Computed values

According to r²SCAN+rVV10, a Cl atom (bonded to Nb; one of 2 alike) of intact adsorbed NbCl5 on Ru(0001) with one hcp-bound O atom per four top-layer Ru atoms (2×2 periodicity) (0.99 nm⁻² coverage) has a bond length d(Cl-Nb) of 2.33 Å and a perpendicular height above the outermost heavy atom of the adsorbate-free substrate of 3.7 Å.